| Compound | Symmetry | System | Functional | Result |
|---|---|---|---|---|
| Pt3Se4Te2 | P3m1 | under biaxial strain of +2% in the (0001) plane | rev-vdW-DF2 | unit cell dimension a 3.970 Å; unit cell dimension c 14.62 Å; crystal density 9.621 g/cm3; average nearest-neighbour interatomic distance 2.615 Å; shortest Te–neighbor distance in the first coordination shell 2.667 Å; distance from Te to its farthest first-shell neighbor 2.674 Å |
| Li2GaAlO4 (lithium gallium aluminum oxide) | C222_1 | - | PBE | unit cell dimension a 7.457 Å; b 7.528 Å; unit cell dimension c 6.362 Å; crystal density 3.247 g/cm3; average nearest-neighbour interatomic distance 1.834 Å; shortest Li–neighbor distance in the first coordination shell 1.950 Å |
| Pb2GeS3 | P-3m1 | - | PBEsol | unit cell dimension a 4.025 Å; unit cell dimension c 9.967 Å; crystal density 6.924 g/cm3; average nearest-neighbour interatomic distance 2.825 Å; shortest Ge–neighbor distance in the first coordination shell 2.728 Å; distance from Ge to its farthest first-shell neighbor 2.728 Å |
| Hf3Ti5Si8 (hafnium titanium silicide) | Pm | - | PBE | unit cell dimension a 6.699 Å; b 3.704 Å; unit cell dimension c 10.20 Å; crystal density 6.560 g/cm3; average nearest-neighbour interatomic distance 2.520 Å; conventional unit cell angle β 90.30 deg |